Computed values

Janus SnSSe in P3m1 by LDA → bulk elastic modulus 44 GPa
Ga2ScAlO6 in R-3 by PBEsol → bulk elastic modulus 182 GPa